wurtzite AlN, Ru atom occupying an Al lattice site (RuAl), charge +2, spin 1/2, about Cs symmetry, nucleus: N with 1 Ru at 1.89 Å and 3 Al at 1.95 to 1.97 Å, 1.89 Å from the atom with the most spin, mean of 2 alike | DD-PBE0 on HSE06 geometries | ¹⁴N isotropic hyperfine coupling constant: -0.37 MHz | ¹⁴N anisotropic hyperfine constant b (A∥ = a + 2b): 3.37 MHz | ¹⁴N nuclear quadrupole coupling constant: 2.40 MHz | net spin within the atom's Voronoi cell: 0.038 electrons
monoclinic ZrO2 in P21/c, Si on Zr's site next to interstitial O, charge -1, spin 1/2, about C1 symmetry | PBEsol on HSE06 geometries (remark: this charge is never the stable one) | N↑ − N↓ summed over all O atoms: 0.99 electrons | N↑ − N↓ summed over all Si atoms: 0.01 electrons | N↑ − N↓ summed over all Zr atoms: 0.00 electrons
cubic tantalum carbide (TaC) in No. 225, Ga atom occupying a C lattice site (GaC) | optB86b-vdW on r2SCAN geometries (remark: not checked against measurements) | solution energy of Ga relative to bulk Ga and diamond: 4.43 eV
zinc-blende ZnS in F-43m, P on S's site, net spin 1 μB at charge 0 and 0 μB at charge -1 | HISS | mass-weighted atomic displacement between the relaxed 0 and -1 charge states: 2.72 amu^½ Å | largest shift in atomic position between the relaxed 0 and -1 charge states: 0.22 angstrom